First-principles data

| Compound | Space group | Case | Theory | Limiting solar efficiency of a film 500 nm thick with spin-orbit coupling [%] | Electronic permittivity by independent particles with spin-orbit coupling |
|---|---|---|---|---|---|
| monoclinic Ga5As5H5IBr4 | Cm | gap: HSE06, wavelength: 589, thickness: 500 | r2SCAN with spin-orbit coupling, by independent particles and with the shift to HSE06's gap | 24.3 | 5.70 |